| formula | system | method | electron affinity (EA) [eV] |
|---|---|---|---|
| BiMnSbTe₄ | nanosheet | LDA | 4.45 |